DFT results

r2SCAN run on KNb5O13 (Pbcm, #57) finished: electron density of states mass = 4.5 m_e, effective density of conduction states at 300 K = 2.4e+20 per cm³, distance to the next conduction band = 0.00 eV, hole mass = 3.1 m_e, hole density of states mass = 4.3 m_e, effective density of valence states at 300 K = 2.2e+20 per cm³
r2SCAN run on Ba2ZrSnO6 (Fm-3m, #225) finished: electron density of states mass = 0.96 m_e, effective density of conduction states at 300 K = 2.4e+19 per cm³, distance to the next conduction band = 0.48 eV, hole mass = 2.0 m_e, hole density of states mass = 6.7 m_e, effective density of valence states at 300 K = 4.4e+20 per cm³
r2SCAN+U run on MnSb3(PO4)6 (P1) finished: electron density of states mass = 9.2 m_e, effective density of conduction states at 300 K = 7e+20 per cm³, distance to the next conduction band of its spin = 0.94 eV, distance to the conduction bottom of the other spin = 1.01 eV, hole density of states mass = 15 m_e, effective density of valence states at 300 K = 1.4e+21 per cm³
r2SCAN+rVV10 run on C16H14CdN6S4 (P-1, #2) finished: electron density of states mass = 8.7 m_e, effective density of conduction states at 300 K = 6.4e+20 per cm³, distance to the next conduction band = 0.24 eV, hole mass = 10 m_e, hole density of states mass = 8.1 m_e, effective density of valence states at 300 K = 5.7e+20 per cm³
r2SCAN run on scheelite-type KRuO4 finished: electron density of states mass = 6.8 m_e, effective density of conduction states at 300 K = 4.4e+20 per cm³, distance to the next conduction band of its spin = 0.30 eV, hole mass = 23 m_e, hole density of states mass = 25 m_e, effective density of valence states at 300 K = 3.2e+21 per cm³
r2SCAN+rVV10 run on Rb2Y2USe6 (C2/m, #12) finished: electron density of states mass = 7.6 m_e, effective density of conduction states at 300 K = 5.2e+20 per cm³, distance to the next conduction band of its spin = 0.03 eV, hole mass = 9.5 m_e, hole density of states mass = 8.6 m_e, effective density of valence states at 300 K = 6.3e+20 per cm³
r2SCAN+rVV10 run on Cs3Pb2Br3Cl4 (Immm) finished: electron density of states mass = 0.92 m_e, effective density of conduction states at 300 K = 2.2e+19 per cm³, distance to the next conduction band = 0.16 eV, hole mass = 0.35 m_e, hole density of states mass = 0.76 m_e, effective density of valence states at 300 K = 1.7e+19 per cm³
r2SCAN+rVV10 run on CuAl2(SeO3)4 (P21/c, #14) finished: electron density of states mass = 11 m_e, effective density of conduction states at 300 K = 8.9e+20 per cm³, distance to the next conduction band of its spin = 0.17 eV, hole density of states mass = 15 m_e, effective density of valence states at 300 K = 1.5e+21 per cm³, distance to the next valence band of its spin = 0.09 eV
r2SCAN run on LaTaN3 (C2/m, #12) finished: electron density of states mass = 1.0 m_e, effective density of conduction states at 300 K = 2.5e+19 per cm³, distance to the next conduction band = 0.65 eV, hole mass = 1.6 m_e, hole density of states mass = 2.8 m_e, effective density of valence states at 300 K = 1.2e+20 per cm³
r2SCAN+rVV10 run on Li2Sr2UTe5 (C2/m, #12) finished: electron density of states mass = 6.1 m_e, effective density of conduction states at 300 K = 3.8e+20 per cm³, distance to the next conduction band of its spin = 0.40 eV, hole mass = 0.96 m_e, hole density of states mass = 1.5 m_e, effective density of valence states at 300 K = 4.7e+19 per cm³
r2SCAN+rVV10 run on C26H20N2S6 (P-1, #2) finished: electron density of states mass = 8.1 m_e, effective density of conduction states at 300 K = 5.8e+20 per cm³, distance to the next conduction band = 1.59 eV, hole mass = 3.4 m_e, hole density of states mass = 4.9 m_e, effective density of valence states at 300 K = 2.7e+20 per cm³
r2SCAN+rVV10 run on Cs2RbBAs2 (C2/c) finished: electron density of states mass = 1.1 m_e, effective density of conduction states at 300 K = 3e+19 per cm³, distance to the next conduction band = 0.54 eV, hole mass = 3.0 m_e, hole density of states mass = 4.9 m_e, effective density of valence states at 300 K = 2.7e+20 per cm³
r2SCAN+rVV10 run on C14H13IN2PdS (P-1, #2) finished: electron density of states mass = 8.7 m_e, effective density of conduction states at 300 K = 6.4e+20 per cm³, distance to the next conduction band = 0.07 eV, hole mass = 7.2 m_e, hole density of states mass = 6.7 m_e, effective density of valence states at 300 K = 4.3e+20 per cm³
r2SCAN run on SmScO3 (Pnma, #62) finished: electron density of states mass = 3.3 m_e, effective density of conduction states at 300 K = 1.5e+20 per cm³, distance to the next conduction band = 0.01 eV, hole mass = 1.9 m_e, hole density of states mass = 2.6 m_e, effective density of valence states at 300 K = 1.1e+20 per cm³
r2SCAN run on K3BaCu7S6 (C2/m, #12) finished: electron density of states mass = 1.1 m_e, effective density of conduction states at 300 K = 2.8e+19 per cm³, distance to the next conduction band = 1.10 eV, hole mass = 0.90 m_e, hole density of states mass = 1.8 m_e, effective density of valence states at 300 K = 6.2e+19 per cm³
r2SCAN run on TcOF3 (P212121, #19) finished: electron density of states mass = 2.8 m_e, effective density of conduction states at 300 K = 1.2e+20 per cm³, distance to the next conduction band of its spin = 0.00 eV, hole mass = 15 m_e, hole density of states mass = 9.8 m_e, effective density of valence states at 300 K = 7.6e+20 per cm³
r2SCAN+rVV10 run on BaAu2Te2S6 (P-1, #2) finished: electron density of states mass = 2.5 m_e, effective density of conduction states at 300 K = 9.9e+19 per cm³, distance to the next conduction band = 0.30 eV, hole mass = 1.4 m_e, hole density of states mass = 2.5 m_e, effective density of valence states at 300 K = 9.8e+19 per cm³
r2SCAN+rVV10 run on Cs2YAcS4 (P2/m, #10) finished: electron density of states mass = 0.97 m_e, effective density of conduction states at 300 K = 2.4e+19 per cm³, distance to the next conduction band = 0.00 eV, hole mass = 1.3 m_e, hole density of states mass = 2.0 m_e, effective density of valence states at 300 K = 7.1e+19 per cm³
r2SCAN+rVV10 run on C8H14INO2Si (P21, #4) finished: electron density of states mass = 9.6 m_e, effective density of conduction states at 300 K = 7.5e+20 per cm³, distance to the next conduction band = 0.00 eV, hole mass = 4.1 m_e, hole density of states mass = 9.8 m_e, effective density of valence states at 300 K = 7.8e+20 per cm³
r2SCAN run on CsRbPtF6 (P-31c, #163) finished: electron density of states mass = 20 m_e, effective density of conduction states at 300 K = 2.3e+21 per cm³, distance to the next conduction band = 0.00 eV, hole mass = 32 m_e, hole density of states mass = 24 m_e, effective density of valence states at 300 K = 2.9e+21 per cm³
r2SCAN+rVV10 run on Ba3U2VS9 (P-3m1) finished: electron density of states mass = 3.7 m_e, effective density of conduction states at 300 K = 1.8e+20 per cm³, distance to the next conduction band of its spin = 0.01 eV, hole mass = 5.9 m_e, hole density of states mass = 7.7 m_e, effective density of valence states at 300 K = 5.4e+20 per cm³
r2SCAN+U run on MnSnVF6 (P-31c, #163) finished: electron density of states mass = 0.44 m_e, effective density of conduction states at 300 K = 7.4e+18 per cm³, distance to the next conduction band of its spin = 1.08 eV, distance to the conduction bottom of the other spin = 0.11 eV, hole mass = 36 m_e, hole density of states mass = 14 m_e
r2SCAN+rVV10 run on RbAgPaTe3 (P21/m) finished: electron density of states mass = 9.5 m_e, effective density of conduction states at 300 K = 7.3e+20 per cm³, distance to the next conduction band of its spin = 0.03 eV, hole density of states mass = 17 m_e, effective density of valence states at 300 K = 1.8e+21 per cm³, distance to the next valence band of its spin = 0.03 eV
r2SCAN+rVV10 run on B2 SrTe finished: electron density of states mass = 0.79 m_e, effective density of conduction states at 300 K = 1.8e+19 per cm³, distance to the next conduction band = 2.51 eV, hole mass = 0.30 m_e, hole density of states mass = 0.81 m_e, effective density of valence states at 300 K = 1.8e+19 per cm³